{"formula": "L10 CoPt", "case": "+2.4% uniaxial deformation along [110]", "xc": "PBEsol", "calculated VBM–CBM gap [eV]": 0.00, "experiment": "unstrained CoPt (phase not stated): band gap 0 eV (metallic, no gap)"}
{"formula": "Nb2FePtSn2", "sg": "I-42d", "xc": "HSE06", "calculated VBM–CBM gap [eV]": 1.09}
{"formula": "Ti3Co2Cu", "sg": "P-3m1", "xc": "MS1", "calculated VBM–CBM gap [eV]": 0.00}
{"formula": "Sn2Ge2SSe3", "sg": "R3m", "xc": "HSEsol", "calculated VBM–CBM gap [eV]": 0.37}
{"formula": "La4Sc", "sg": "I4/m", "xc": "r2SCAN", "calculated VBM–CBM gap [eV]": 0.00}
{"formula": "cadmium oxide", "sg": "P3m1", "xc": "HSE06", "calculated VBM–CBM gap [eV]": 0.83, "experiment": "CdO (Fm-3m): optical gap 2.5 eV (direct)"}
{"formula": "Zr4C2SbP", "sg": "P-6m2", "xc": "r2SCAN-L", "calculated VBM–CBM gap [eV]": 0.00}
{"formula": "AlSiCN", "sg": "P3m1", "case": "under biaxial strain of +3% in the (11-20) plane, other dimensions fixed", "xc": "r2SCAN", "calculated VBM–CBM gap [eV]": 3.53}
{"formula": "CuSi", "sg": "Immm", "case": "at 10 GPa", "xc": "GAM", "calculated VBM–CBM gap [eV]": 0.00}
{"formula": "Na2CaGeCl6", "sg": "R3", "case": "(0001) biaxial strain, ε = -1.5%", "xc": "DD-PBE0", "calculated VBM–CBM gap [eV]": 6.23}
{"formula": "Y3Ag4InTe8", "sg": "C2/m", "xc": "M05", "calculated VBM–CBM gap [eV]": 1.24}
{"formula": "MgCdGe2P3As", "sg": "P1", "case": "+4.5% uniaxial strain along [010]", "xc": "rVV10", "calculated VBM–CBM gap [eV]": 0.80}